Computed values

Crystal, Space group, Theory, Result
Mo₂Pd₄Pt₃, #2, r²SCAN, unscreened Drude plasma frequency ħω_p 3.44 eV; minimum unscreened plasma energy over polarizations 2.99 eV; plasmonic figure of merit −ε′/ε″ at 633 nm 0.20; total solar absorptance of an opaque surface 30 %; visible light transmittance of a 10 nm film 9 %; energy width ΔE of the hyperbolic window 0.00 eV
FMn₆O₁₁, #38, r2SCAN+U, first-neighbor distance r(Mn–O) 1.84 Å; first-neighbor distance r(Mn–F) 2.01 Å